| crystal | symmetry | method | magnetic moment [Bohr magnetons per atom] |
|---|---|---|---|
| Cs<sub>2</sub>TlAlF<sub>6</sub> | Fm-3m, No. 225 | r2SCAN | 0.00 |